Calculations on Ac₃K₄LaTe₈ (space group R3̄m) with r²SCAN+rVV10 yield an electron occupation of the 3p subshell per potassium atom of 6.0, a normalized first moment of the occupied K 3p projected density of states about the VBM of -13.25 eV, an electron occupation of the 5d subshell per lanthanum atom of 1.7, an electron occupation of the 4f subshell per lanthanum atom of 0.2, a normalized first moment of the occupied La 4f projected density of states about the VBM of -0.60 eV and an electron occupation of the 6d subshell per actinium atom of 1.8.
With r²SCAN+rVV10, we obtain for Br₄K₂Sn (space group P2₁2₁2) a formation enthalpy of -1.49 eV per atom.
With r2SCAN meta-GGA, we obtain for Pd₂RhSn₄ (space group C2/m) a formation enthalpy of -0.40 eV per atom.
Calculations on BiCu₄Sb₃Sr₂ (space group P4̄m2) with r2SCAN meta-GGA yield an EFG tensor eigenvalue Vzz for Sr of 1.94 ×10²¹ V/m², a strontium electric field gradient (EFG) asymmetry parameter of 0.09, a magnitude of CQ(Sr) of 14.3 MHz, a maximum strontium nuclear quadrupole resonance (NQR) frequency of 2.39 MHz, an EFG tensor eigenvalue Vzz for Bi of -63.8 ×10²¹ V/m² and a bismuth electric field gradient (EFG) asymmetry parameter of 0.00.
Calculations on InIrPdSc (space group F4̄3m) with r2SCAN meta-GGA yield an electron occupation of the 3d subshell per scandium atom of 1.8, an occupied Sc 3d band centre relative to EF of -2.78 eV, an electron occupation of the 5d subshell per iridium atom of 8.2, an occupied Ir 5d band centre relative to EF of -2.59 eV, an electron occupation of the 4d subshell per palladium atom of 9.3 and an occupied Pd 4d band centre relative to EF of -3.52 eV.
Calculations on Ag₅Te₄Tl (space group Immm) with r²SCAN+rVV10 yield a L* (CIELAB colour) of 60, an a* coordinate in CIELAB color space of 5, a CIE b* of -5 and a C* value in CIELAB color space of 8.
Calculations on Ag3IrBr2F6 (space group C2/m) with HSE06 hybrid DFT yield a calculated bandgap of 0.39 eV.
With r2SCAN meta-GGA, we obtain for MgRhZn₂ (space group P4/mmm) a DOS at the Fermi level of 0.45 per eV per atom.
Calculations on HfNi₄Rh (space group F4̄3m) with r2SCAN meta-GGA yield a total magnetic moment per atom of 0.31 μB/atom.
Calculations on CoGe₂ (space group Pnnm) with r2SCAN meta-GGA yield a logarithmic volume derivative of the magnetic moment of 1.87 and a bulk modulus B of 103 GPa.
With r2SCAN meta-GGA, we obtain for Ge₄Mg₃Pt₄ (space group Immm) a formation enthalpy of -0.57 eV per atom.
With r²SCAN+rVV10, we obtain for Br₆Eu₂Tl (space group P3̄1m) a V/N of 37.3 Å^3/atom.
With r2SCAN meta-GGA, we obtain for As₃ScZr₂ (space group C2/m) an interband ε2 at 3 eV of 13 and an interband ε2 at 5 eV of 10.
Calculations on La₂NiO₁₂Ra₂W₂ (space group R3̄m) with r²SCAN+U yield a total magnetic moment per atom of 0.11 μB/atom.
Calculations on Ho₂Na₃ScSe₆ (space group C2/m) with r²SCAN+rVV10 yield an E(VB) − E(VB−1) of 0.00 eV.
Calculations on C₂₈H₁₆Cd₂N₄O₈ (space group P1̄) with r²SCAN+rVV10 yield an elastic modulus c45 of -3.9 GPa, an elastic modulus c46 of 9.3 GPa and an elastic modulus c56 of -10.1 GPa.
Calculations on Co₂VZr₂ (space group Immm) with r2SCAN meta-GGA yield a magnitude of CQ(V) of 5.12 MHz, a maximum vanadium nuclear quadrupole resonance (NQR) frequency of 1.08 MHz, an EFG tensor eigenvalue Vzz for Co of 3.70 ×10²¹ V/m², a cobalt electric field gradient (EFG) asymmetry parameter of 0.17, a magnitude of CQ(Co) of 37.6 MHz and a maximum cobalt nuclear quadrupole resonance (NQR) frequency of 8.04 MHz.
With r2SCAN meta-GGA, we obtain for AgPRuSr (space group P4/nmm) a B0 of 66 GPa.
Calculations on Ba₃Fe₂O₂₁Ta₆ (space group C2/c) with r²SCAN+U shifted to the HSE06 gap yield a static index of refraction (electronic only) of 2.08, a high-frequency dielectric constant of 4.34, a n(589 nm) of 2.14, a Δn (long-wavelength limit) of 0.019, an optical birefringence at 589 nm of 0.018 and an Abbe value of 26.
Calculations on Se₃V₂ (space group P1) with r2SCAN meta-GGA yield an electron occupation of the 3d subshell per vanadium atom of 3.7, a normalized first moment of the occupied V 3d projected density of states about the VBM of -1.75 eV, an electron occupation of the 4p subshell per selenium atom of 4.6 and a normalized first moment of the occupied Se 4p projected density of states about the VBM of -3.10 eV.
Calculations on CrH2P3O10·2H2O (space group P2/c) with r²SCAN+U+rVV10 yield an in-plane me* of 14 m_0, an electron effective mass for density of states calculations of 8.7 m_0, an effective density of states at the conduction band edge at 300 K of 6.5e+20 cm^-3, an energy offset of the next same-spin conduction band of 0.00 eV, a spin splitting between the conduction band edges of 0.70 eV and an effective hole mass of 5.9 m_0.
With r2SCAN meta-GGA, we obtain for Fe₄Si₄Ti₃ (space group Immm) an elastic modulus c44 of 92.9 GPa, an elastic modulus c55 of 108 GPa and an elastic modulus c66 of 112 GPa.
Calculations on Mg6CuAg (space group I4/mmm) with r2SCAN meta-GGA yield an elastic modulus c11 of 106 GPa, an elastic modulus c12 of 11.5 GPa, an elastic modulus c13 of 44.2 GPa, an elastic modulus c33 of 47.7 GPa, an elastic modulus c44 of 50.2 GPa and an elastic modulus c66 of 18.1 GPa.
With r²SCAN+rVV10, we obtain for CaBr2·H2O (space group Pnma) an electron effective mass for density of states calculations of 0.82 m_0, an effective density of states at the conduction band edge at 300 K of 1.9e+19 cm^-3, a splitting between the lowest and second-lowest conduction bands of 0.06 eV, an effective hole mass of 2.0 m_0, an effective hole mass for density of states calculations of 2.9 m_0 and an effective valence band density of states (300 K) of 1.2e+20 cm^-3.
With r²SCAN+rVV10, we obtain for BiLa₂Se (space group R3̄m) an occupied Bi 6p band centre relative to EF of -2.25 eV, an electron occupation of the 4p subshell per selenium atom of 4.5 and an occupied Se 4p band centre relative to EF of -4.34 eV.
With r2SCAN meta-GGA, we obtain for MgCo2Ga (space group P4/mmm) a width of the hyperbolic frequency range of 0.00 eV and an interband ε2 averaged over 800–2500 nm of 25.
Calculations on Am₂MgO₆V (space group C2/m) with r²SCAN+U yield an Am local moment of 5.48 μB and a V local moment of 0.81 μB.
In the lab, Ca6H2O19Si6 (xocotlite, monoclinic, P2/c) shows a refractive index of 1.583. In the lab, Ca6H2O19Si6 (xonotlite) shows a size of the birefringence of 0.01 (single crystal, at 589 nm). Calculations on xonotlite (Ca₆H₂O₁₉Si₆) (space group P1̄) with r²SCAN shifted to the HSE06 gap yield a static index of refraction (electronic only) of 1.58, a high-frequency dielectric constant of 2.51, a n(589 nm) of 1.60, a Δn (long-wavelength limit) of 0.008, an optical birefringence at 589 nm of 0.008 and an Abbe value of 69.
With r2SCAN meta-GGA, we obtain for LaP₃Zn₃ (space group P6₃/mmc) an ab-plane effective electron mass of 0.46 m_0 and an effective mass of electrons along the crystallographic c axis of 0.64 m_0.
Calculations on CuPS₃ (space group P4₂/mnm) with r2SCAN meta-GGA yield an EFG tensor eigenvalue Vzz for Cu of -1.21 ×10²¹ V/m², a copper electric field gradient (EFG) asymmetry parameter of 0.00, a magnitude of CQ(Cu) of 6.45 MHz, a maximum copper nuclear quadrupole resonance (NQR) frequency of 3.23 MHz, an EFG tensor eigenvalue Vzz for P of -2.82 ×10²¹ V/m² and a phosphorus electric field gradient (EFG) asymmetry parameter of 0.55.
Calculations on CaS₄Sc₂ (space group Pnma) with r2SCAN meta-GGA yield an electron occupation of the 3d subshell per scandium atom of 1.6, an electron occupation of the 3p subshell per sulfur atom of 5.0 and a normalized first moment of the occupied S 3p projected density of states about the VBM of -2.26 eV.
Calculations on BaPtAuSb2 (space group P21/m) with r²SCAN+rVV10 yield a ρλ along the worst axis of 41.4 ×10⁻¹⁶ Ω m².